According to HSE06 on r²SCAN geometries, an O atom (bonded to 2 Ga and 1 Zn; 2.76 Å from the defect) at interstitial H (charge -1; as H on metal; nearest metals In at 1.8 Å, Ga at 3.0 Å, Ga at 3.0 Å, In at 3.0 Å and Zn at 3.1 Å) in low-density amorphous structure of InGaZnO$_4$ at 4.75 grams per cubic centimetre (remark: such values missed their lab check; a learned potential made the glass; usually not the lowest form at this charge) has an oxygen-17 quadrupolar coupling C_Q of 5.38 MHz.